DFT results

UB12 [Fm-3m], (001) surface, 7.4 Å film by r²SCAN -> E_surf 4.1 J/m^2
monoclinic Ge1 Li2 Pb1 S3 Se1(010) surface [Cm], 9.2-Å-thick slab by PBEsol -> E_surf 0.4 J/m^2
tetragonal Ni6 Rh1 W1(100) surface [I4/mmm], 9.1-Å-thick slab by SevenNet-l3i5 (machine-learned potential) -> E_surf 2.2 J/m^2
rhombohedral As1 La4 Te3(101̄0) surface [R3̄m], 3.8-Å-thick slab by PET-MAD-S 1.6 (machine-learned potential) -> E_surf 0.9 J/m^2
tetragonal Al1 N1 Ni1 Sc1(100) surface [P4/nmm], 6.6-Å-thick slab by HSE06 (remark: doubtful: it includes the strain energy of another functional's geometry) -> E_surf 1.6 J/m^2
monoclinic Ba1 N3 W1(010) surface [C2/m], 7.7-Å-thick slab by HSE06 -> E_surf 0.7 J/m^2
tetragonal Ta2 W1(001) surface [I4/mmm], 19.5-Å-thick slab by PBEsol -> E_surf 3.0 J/m^2
monoclinic Mn3 O6 Re1(010) surface [P2₁/c], 10.5-Å-thick slab by PET-OMat-S (machine-learned potential) (remark: not the ground state) -> E_surf 0.7 J/m^2